First-principles data

We ran r2SCAN on GdCoAl5 (P4/mmm) and found that its CIELAB lightness is 75, its CIELAB a* is 0.00, its CIE b* is -5 and its chroma in the CIE L*a*b* colour space is 5.

When Hf3Pt4Si4 (Immm) is calculated with r2SCAN, the CIELAB lightness is 74, the CIELAB a* is 1, the CIE b* is 1 and the chroma in the CIE L*a*b* colour space is 2.

When Sr2Ir3AuGe4 (P-4m2) is calculated with r2SCAN, the CIELAB lightness is 78, the CIELAB a* is 1, the CIE b* is 9 and the chroma in the CIE L*a*b* colour space is 9.

When La2IrPd3Sn4 (P-4m2) is calculated with r2SCAN, the CIELAB lightness is 76, the CIELAB a* is -3, the CIE b* is 15 and the chroma in the CIE L*a*b* colour space is 15.